Computed values

compound  symmetry  system  theory  result
orthorhombic Ga₄P₂AsSb  No. 38  uniaxial [100] strain of +3%  r2SCAN  largest Sb–ligand distance in the first coordination shell 2.576 Å; average strain perpendicular to the loading direction -0.643 %
orthorhombic In₄B₄As₃Sb₅  No. 25  uniaxial [100] strain of +1.5%  r2SCAN  largest Sb–ligand distance in the first coordination shell 2.372 Å; average strain perpendicular to the loading direction -0.424 %
orthorhombic nickel indium antimonide Ni₂InSb  No. 31  -  PBE  largest Sb–ligand distance in the first coordination shell 2.624 Å
orthorhombic palladium indium antimonide Pd₂InSb  No. 51  (010) biaxial strain, ε = -2%  PBE  largest Sb–ligand distance in the first coordination shell 2.783 Å; out-of-plane strain normal to (010) 2.529 %
orthorhombic Ba₂Mn₂Sb₃Bi  No. 71  (001) biaxial strain, ε = +1.5%  PBE  largest Sb–ligand distance in the first coordination shell 3.247 Å; out-of-plane strain normal to (001) -1.360 %
InSb-IV  Cmcm  +0.8% uniaxial strain along [001]  PBEsol  largest Sb–ligand distance in the first coordination shell 3.684 Å; average strain perpendicular to the loading direction -0.129 %
orthorhombic TaSbO₅  No. 63  at a pressure of 6 GPa  PBE  largest Sb–ligand distance in the first coordination shell 1.920 Å; ΔV/V -8.380 %
monoclinic indium aluminum antimonide InAlSb₂  No. 8  uniaxial [010] strain of +1%  PBEsol  largest Sb–ligand distance in the first coordination shell 3.076 Å; average strain perpendicular to the loading direction -0.416 %